Formula & Space group & Case & Functional & Remark & Result \\
\hline
Ru(0001) with an adatom & - & reaction Ru(HCOO)3* → Ru(HCOO)3(g) at the added Ru atom (originally bonded to 3 Ru), A = 1.57 nm² per surface cell & rev-vdW-DF2//r2SCAN+rVV10 & not checked against measurements; a state may be metastable; its electronic state is in doubt & energy cost of releasing the etch product from the surface into the gas phase 3.96 eV \\
amorphous In-Ga-Zn oxide (In:Ga:Zn = 4:1:1) & - & In atom (bonded to 5 O at 2.04 to 2.36 Å), defect-free, quenched sample 3 & r²SCAN & such values missed their lab check, which had only other elements; a learned potential made the glass & nuclear quadrupole interaction constant C_Q(¹¹⁵In) -290 MHz; electric-field-gradient (EFG) asymmetry η 0.74 \\
Ir & Fm$\bar{3}$m & tensile axis ∥ [211], all other σ$_{ij}$ = 0 & r²SCAN & past the first instability in r2SCAN & lowest normal-mode frequency of a small supercell at tensile strain ε = 7.5% (centre-of-mass translations omitted, negative for an unstable mode) -1.17 THz; lowest normal-mode frequency of a small supercell at tensile strain ε = 12.5% (centre-of-mass translations omitted, negative for an unstable mode) -2.80 THz \\
free-standing (101) slab of tetragonal (P42/nmc) HfO$_{2}$ with 6 cation layers & - & orientation referred to a 3.6 Å × 3.6 Å × 5.2 Å cell, uncovered faces, each 45 Å² cell containing 2 Lu in place of central-layer Hf plus 1 O vacancy & PBEsol on r2SCAN+rVV10 geometries & not checked against measurements; includes the doped film's leaving its phase & solution energy (taking up bixbyite Lu2O3 and giving off monoclinic HfO2) -0.425 eV per Lu; magnitude of the dopant-induced change in the vacuum potential step across the slab 0.21 eV \\
amorphous SiBCN network in which 8% of the atoms are hydrogen (simulation cell Si$_{28}$B$_{24}$N$_{54}$C$_{8}$H$_{10}$) & - & reaction Si-N + H2O → Si-OH + H-N of one molecule with one Si-N bond, for one 1.84 Å Si–N bond chosen for its low-energy transition state, attacked Si coordinated by 4 N, leaving N by 3 Si, Si–N–Si angles 108° and 129° to that bond & transition-state theory on r2SCAN+rVV10 & not checked against measurements; the glass is a bond-switching model; no tunnelling or back reaction & log10 of the pre-exponential factor in s⁻¹ at 25 °C, including the zero-point contribution 12.8; log10 of the pre-exponential factor in s⁻¹ at 400 °C, including the zero-point contribution 12.3; log10 of the pre-exponential factor in s⁻¹ at 900 °C, including the zero-point contribution 12.1 \\
the gas-phase ligand exchange PtCl2(CO)2 + Al(CH3)3 → Pt(CH3)Cl(CO)2 + Al(CH3)2Cl & - & - & PBE0-D3(BJ)//ωB97X-D3(BJ) & not checked against measurements & enthalpy of activation at 298 K (singlet pathway, from separated reactants) -8.3 kJ/mol \\
interstitial H near the interface of amorphous HfO2 on amorphous SiO2 & - & 3.8 Å into the amorphous HfO2 from interface 1, bonded to 1 O at charge +1, bonded to 3 Hf at charge -1 & HSE & one site in one model; this method missed its lab check & A$_{iso}$(1H) of the atom with the highest spin population, q = 0 1376.0 MHz \\
bare RuAl(110) & - & C atom (in C8H10O2Ru; bonded to 3 C and Ru; one of 2 alike) of reacted tricarbonyl(2,3-dimethylbutadiene)ruthenium (split into C8H10O2Ru (on Al and Ru) and CO (on Ru)), coverage 1.00 per nm² & PBEsol ΔSCF on r2SCAN+rVV10 geometries & not checked against measurements; other products may be lower; a charge-transfer final state, so the main line may lie higher & core-level C 1s binding-energy shift (relative to C bonded to 3 C and Ru in gaseous Ru(dmbd)(CO)3, after adding the adsorbate-free surface's work function) -1.85 eV \\
bare AlN(10-10) & - & O atom (in O2; bonded to O, and to Al of the surface; one of 2 alike) of reacted H2O2 (split into O2 (on Al) and 2 × H (on N)), coverage 1.08 per nm² & PBEsol ΔSCF on r2SCAN+rVV10 geometries & its lab check passed, but had no case like this; other products may be lower; less sure, as electrons probably drifted into a level that the hole pulls down & binding energy E$_{b}$ of the oxygen 1s level with respect to the vacuum level of the surface without adsorbates (calibrated to one measured line) 535.68 eV \\
amorphous InGaZnO_x (In/Ga/Zn molar ratio 5/1/6) & - & O atom (bonded to 1 Ga and 2 Zn; 3.29 Å from the defect) at interstitial H (charge +1; as a hydroxyl; nearest metals Zn at 2.4 Å, Zn at 2.5 Å, In at 2.5 Å, Zn at 2.5 Å and Ga at 2.6 Å) & r²SCAN & such values missed their lab check; a learned potential made the glass & ¹⁷O NMR quadrupolar coupling parameter C_Q 3.68 MHz; electric-field-gradient (EFG) asymmetry η 0.60 \\
amorphous InGaZnO4 (cooled at 3 K/ps) & - & O atom (bonded to 2 In and 1 Ga; 3.40 Å from the defect) at an O vacancy holding one H (charge -1; as H on metal; the missing O was bonded to 2 Ga and 1 Zn; nearest metals Ga at 1.6 Å, Zn at 1.7 Å, Ga at 2.1 Å, Ga at 3.1 Å and Zn at 3.5 Å) & r²SCAN & not checked against measurements; a learned potential made the glass; it may ionize in a larger cell; metals trap two of the electrons, and in HSE06 such forms are almost never as stable as charge +1; without the cell's charged background, about 0.2 eV higher per unit of positive charge; with the core hole its sign may differ & initial-state O 1s core-level binding energy shift relative to the O average in the defect-free film 0.04 eV; initial-state O 1s core-level binding energy shift relative to the same atom in the defect-free structure -0.01 eV \\
1L-SnSe in the SnS-type phase & - & coherent single-domain switching under +2% biaxial strain, lattice vectors fixed & RPA@PBEsol on r2SCAN+rVV10 geometries & not checked against measurements; not at this method's own saddle & switching barrier E$_{b}$ 89.24 meV per 4-atom cell \\
F segregant at the Ta-terminated Cu(111)/WC-type TaN(0001) coincidence interface & - & 1 solute per 0.66 nm², 4:3 surface unit cell match, twist angle 30°, TaN strain -0.6% and -0.6% & r²SCAN & not checked against measurements; an idealized interface, with no sites tried inside the TaN; the two sides sheared, so it depends on the coverage; the host has moments that may be an artifact; the conductor would break within itself first & ΔE$_{seg}$ (free surface) for a solute moving from a bulk Cu substitutional site onto the Cu fracture surface, negative if bound -2.44 eV \\
the reaction CH3N* → CH2N* + H* on Co(0001) & - & - & optB88-vdW//rev-vdW-DF2 & the same calculation in rev-vdW-DF2 missed its lab check & forward barrier E$_{a}$,fwd, referenced to the adsorbed reactant 0.80 eV \\
SiC & P6$_{3}$mc & stacking fault with Zhdanov notation (4,2) on (0001), polytype 4H (Ramsdell), Zhdanov stacking sequence running towards the Si face & HSE06 on r2SCAN geometries & - & fault-induced potential step ΔV (electron potential energy), crossing towards the cation face -0.130 eV \\
gas-phase oxidative addition Ru(tmm)(CO)2 + SiH2Cl2 → Ru(SiH2Cl)(tmm)Cl(CO)2 & - & tmm: trimethylenemethane & r2SCAN-D4//ωB97X-D3(BJ) & the same calculation in ωB97M-V missed its lab check on transition metals' reaction enthalpies & molar reaction enthalpy Δ$_{r}$H at T = 298 K -27.7 kJ/mol \\
(20$\bar{2}$1) twin boundary of TaN in its WC-type structure & - & - & r²SCAN & not checked against measurements; a lower structure may exist & W$_{sep}$ referenced to bulk-cut surfaces after relaxation 3.61 J/m2 \\
the gas-phase oxidative addition Ni(CO)3 + CH4 → NiH(CH3)(CO)3 & - & - & PBE0-D3(BJ)//ωB97X-D3(BJ) & the same calculation in ωB97M-V missed its lab check on transition metals' reaction enthalpies; a species has a lower, rearranged form; the path may end in a higher isomer of the product & molar reaction enthalpy Δ$_{r}$H at T = 298 K 133.3 kJ/mol \\
F⁻-induced Si–N bond scission in Si(NH$_{2}$)$_{2}$F-NH$_{2}$ (a cluster representing silicon nitride) in water & - & extra explicit waters: 3, etchant: 1 M, mechanism: associative & PBE0-D3(BJ)/SMD//B3LYP-D4 & this method missed its lab check; the change with temperature is unreliable; ωB97M-V's Si-N barriers are far below those from measured etch rates & log10 of the reaction rate per bond in 1/s from the Eyring equation at 80 °C with 1 M etchant -1.0 \\
gas-phase dissociation ZnCl(NEtMe)⁻ → ZnCl⁻ + NEtMe & - & - & ωB97M-V//ωB97X-D3(BJ) & not checked against measurements & dissociation energy D_0 1.22 eV \\
gas-phase dissociation chd⁺ → C6H7⁺ (SMILES [CH]1C=CC=CC1) + H & - & parent molecule: 1,3-cyclohexadiene & ωB97M-V//ωB97X-D3(BJ) & not checked against measurements & dissociation energy D_0 1.90 eV \\
gas-phase reaction Cd(NEtMe)2 → Cd(NHMe)(NEtMe) + C2H4 & - & - & r2SCAN-D4//PBE0-D3(BJ) & not checked against measurements & ΔH(298 K) of reaction 89.6 kJ/mol \\
freestanding (110)-oriented Hf$_{0.5}$Zr$_{0.5}$O$_{2}$ thin film 8 cation layers thick, cut from the ferroelectric orthorhombic Pca2_1 phase & - & polar axis: c, cation order: alternating Hf/Zr planes, biaxial strain: -3%, adsorbates: none & LDA on r2SCAN+rVV10 geometries & not checked against measurements & bulk energy difference ΔE (equally strained parent crystal minus unstrained monoclinic P21/c) 81.2 meV per cation \\
bond-breaking step MoOF* → MoF* + O* on nitrogen-precovered molybdenum (110), 7.1 N nm⁻² & - & lateral cell area: 1.12 nm² & harmonic transition-state theory on RPBE//rev-vdW-DF2 & the layer rearranges into a higher form than its reference, and a lower one may exist; the barrier may be too high, as the path starts above the reactants' lowest state; the saddle has no imaginary mode on a rigid slab & log₁₀ of the forward rate constant k$_{f}$ (s⁻¹) at 200 °C 8.3; log₁₀ of the forward rate constant k$_{f}$ (s⁻¹) at 300 °C 9.0; log₁₀ of the forward rate constant k$_{f}$ (s⁻¹) at 400 °C 9.5; lg(k$_{rev}$/s⁻¹) at 300 °C, site-normalised, unit coverages 3.3 \\